When the band of the bend of OH bonded to Si (the 3rd highest in wavenumber of 3 such; 3 modes per cell) at the reacting site before the step Hf-O-H* + ZrCl4 → Hf-O-ZrCl3* + HCl (earlier: HfCl4 binds at O-H and loses Cl as HCl, then H2O replaces the grafted group's Cl with OH, releasing HCl (three times)) on (101)-oriented alpha-cristobalite SiO2 with 4.9 Q3 Si-OH surface sites per nm² (A_cell = 1.6 nm²) is calculated with r²SCAN+rVV10 (remark: not checked against measurements; less sure, as it couples to atoms that were held), the infrared intensity (per cell, field normal to the surface) is 45 km/mol.

When the band of the antisymmetric stretch of H bonded to B and Si (mixed with the symmetric stretch of H bonded to B and Si; one mode per cell) at the reacting site after the step B2H6(g) → BH3* + BH3(g) (at the two atoms of one dimer (bare Si and bare Si)) on Si(001)-(2×1) surface terminated with hydrogen except at the reaction site (A_cell = 2.4 nm²) is calculated with PBEsol (remark: not checked against measurements; the product may have lower forms; rough, from few k-points), the infrared intensity (per cell, summed over both in-plane directions) is 84 km/mol.